First-principles data

Formula	Case	Method	Remark	Thermodynamically stable charge state for EF at the GaAs valence band maximum [e]	Favored charge state under n-type-limit conditions, EF = EC of GaAs [e]
interstitial O near the Al2O3/GaAs(001) interface, the GaAs being Ga-terminated	2.4 Å into the GaAs from interface 2, the lower cation-terminated (001) face of GaAs against Al2O3, bonded to 1 As + 1 Ga at charge 0, bonded to 4 Ga at charge -2	TASK	one site in one model; shallow levels aren't counted; its depth differs with its charge	0.00	-2